Al$_4$P$_3$As [Amm2, no. 38], (010)-plane biaxial strain: -3%
functional: TASK
calculated band gap: 1.79 eV